DFT results

Formula; Space group; Case; Method; Work function Φ [eV]
Ta3S5(100) surface; P1, #1; TaS-terminated, with S and TaS beneath; r²SCAN; 4.79
La2CuAl7(100) surface; P4mm, #99; LaAl4-terminated, with LaCuAl3 beneath; r²SCAN; 3.84
Sc8CoNi2(001) surface; C2/m, #12; terminated by a half layer of Sc, with Sc and Co beneath; r²SCAN; 2.89
GdNi4P2; P42/mnm; (110) surface, ending in 2 Ni over 2 Ni and P; r²SCAN; 4.51